Calculations on WMo3S8 (Pmm2) (+3.6% shear strain between [100] and [010]) with GFN1-xTB (tight binding) (remark: doubtful: it relaxed to a cell whose proportions differ from the given one's by over 8%) yield an energy relative to the unstrained cell of 0.555 meV/atom and a shear stress of 0.261 GPa.
Calculations on tetragonal BaSrTa2O6 (#123) with SevenNet-l3i5 (machine-learned potential) (remark: without LO-TO splitting) yield a highest zone-center phonon of 603 cm-1.
Calculations on cubic NiSc (#221) (biaxial ε_∥ = -3%, (001) plane) with DFT (PBEsol) (remark: without LO-TO splitting) yield a highest zone-center phonon of 212 cm-1.
Calculations on tetragonal ZrTiS4 (#115) (at 6 GPa) with RPBE yield a volume of 19 Å³/atom.
Calculations on AlBAs2 (I212121) (-1% uniaxial strain along [001]) with r2SCAN meta-GGA yield a longest distance from As to its first shell of neighbours of 2.141 Å and a mean transverse strain of 0.276 %.
Calculations on monoclinic SnGe3Se4 (#6) (+1% axial strain in the [100] direction) with rev-vdW-DF2 yield an energy relative to the unstrained cell of 0.158 meV/atom and a uniaxial stress, positive in tension of 0.209 GPa.
Calculations on trigonal SnSi4C3Ge2 (#156) (at 2.5 GPa) with PET-MAD-S 1.6 (machine-learned potential) yield a volume of 15 Å³/atom.
Calculations on cubic In3Au (#225) (constrained to the In3Ga lattice) with DFT (PBE) (remark: doubtful) yield a mean Fermi velocity of 10.95 10⁵ m/s.
With rSCAN, we obtain for CuGaSSe (Pmm2) (remark: doubtful: it includes the strain energy of another functional's geometry) a formation energy of -0.6 eV/atom.
Calculations on monoclinic Mo4S3Se3Te2 (#6) (biaxial ε_∥ = -3%, (001) plane) with PBE+D3(BJ) yield an energy relative to the unstrained cell of 26.42 meV/atom and a mean in-plane stress, positive in tension of -7.342 GPa.
Calculations on orthorhombic RuCo2Si6 (#71) with DFT (PBE) yield a calculated band gap of 0.0 eV.
Calculations on Ta3AlC2 (P63/mmc) (+2.4% biaxial strain in the (10-10) plane) with PET-OMat-S (machine-learned potential) yield an energy relative to the unstrained cell of 19.16 meV/atom and a mean in-plane stress, positive in tension of 9.154 GPa.